Computed values

crystal & space group & system & functional & remark & result \\
\hline
CF2 on clean α-Al2O3(1-102) & - & coverage 0.82 per nm², reacted: split into CF (on Al and O) and F (on Al), 1 C-F bond opened & HSE06-D3//r2SCAN+rVV10 & not checked against measurements; other products may be lower & energy of reactive adsorption from the gas phase, negative for exothermic adsorption -3.62 eV \\
SiO2(101) (α-cristobalite, single SiOH: 4.9 nm⁻²) & - & I atom (in HIOSb; bonded to Sb; accepting an H bond from O) of the adsorbed product of the step O-SbI2* + H2O → O-SbI(OH)* + HI (earlier: SbI3 binds at O-H and loses I as HI), surface coverage 0.61 nm⁻² & r2SCAN ΔSCF on r2SCAN+rVV10 geometries & its lab check passed, but had no case like this; the product may have lower forms; less sure, as electrons probably drifted into a level that the hole pulls down & binding energy Eb of the iodine 3d5/2 level with respect to the vacuum level of the surface without adsorbates (calibrated to one measured line) 626.09 eV \\
a-Ga2O3 & - & O atom (bonded to 4 Ga; 3.74 Å from the defect) at an O vacancy (charge +2; the missing O was bonded to 3 Ga; nearest metals Ga at 1.9 Å, Ga at 1.9 Å, Ga at 2.0 Å, Ga at 3.1 Å and Ga at 3.2 Å) & r2SCAN & such values missed their lab check; a learned potential made the glass & ¹⁷O NMR quadrupolar coupling parameter C_Q 2.54 MHz; asymmetry parameter of the nuclear quadrupole interaction 0.73 \\
wurtzite aluminum nitride & - & chromium substituting for aluminum, charge -1, spin 2, about C3v symmetry, nucleus: Al with 4 N at 1.88 to 1.90 Å, 5.36 Å from the atom with the most spin, mean of 6 alike & DD-PBE0 on HSE06 geometries & the isotropic part lacks core polarization & ²⁷Al Fermi contact coupling A_iso 0.30 MHz; ²⁷Al anisotropic hyperfine constant b (A∥ = a + 2b) 0.14 MHz \\
interstitial O near the interface of amorphous Al2O3 on amorphous In3GaZn2O8 & - & 0.3 Å into the amorphous Al2O3 from interface 1, bonded to 3 Al at charge 0, bonded to 3 Al + 1 In at charge -2, Fermi level at the VBM of amorphous In3GaZn2O8, against O2 molecules & HSE06 & one site in one model; the defect moves or rebonds away from this site; its depth differs with its charge; not checked against measurements & E^f (q = -1) 3.48 eV \\
Aurivillius-phase SrBi2Ta2O9 & Cmc21 & B on O's site, on the 8b site with 1 Ta neighbours at a mean 1.89 Å & HSE06 & a charge may not be stable; a lower state may be missing & maximum stable charge state 5 e; lowest value of q among the stable charge states -3 e \\
TiO2(101) (anatase, clean surface) & - & surface Ti atom (bonded to 5 O, and to F of the adsorbate; 0.9 Å below the adsorbate-free surface's top heavy atom; one of 2 alike) beside reacted hexafluorobutadiene (rearranged), surface coverage 0.86 nm⁻² & r2SCAN+rVV10 & other products may be lower & shortest Ti-O bond distance 1.78 angstrom; longest Ti–O bond length 2.02 angstrom; r(Ti_surf–F_ads) 2.55 angstrom \\
luzonite-type Ga3AlAs4 & - & gold interstitial, atomically ordered alloy, growth limit most favourable to defect formation, gold chemical potential of 0 eV measured from the element & r2SCAN with HSE06 band edges & a lower state may be missing; not checked against measurements & ΔEf(q = +2) with the Fermi energy at the VBM 2.16 eV; ΔEf(q = +1) with the Fermi energy at the VBM 1.68 eV; ΔEf(q = 0) with the Fermi energy at the VBM 3.16 eV; ΔEf(q = -1) with the Fermi energy at the VBM 4.12 eV; formation energy with the Fermi level at midgap 2.52 eV \\